[PBEsol] cubic potassium iodide (KI) in Fm-3m (remark: doubtful: it includes the strain energy of another functional's geometry): E_form = -1.63 eV atom⁻¹; vs experimental value: formation enthalpy = -78.88 kcal/mol (298 K)
[r2SCAN] trigonal NbWS3Se in P3m1, neutral point defect V(S) (site 2 of 3), 24 atoms per supercell, pure elements as reference (remark: doubtful: it includes the strain energy of another functional's geometry): defect formation energy = 3.50 eV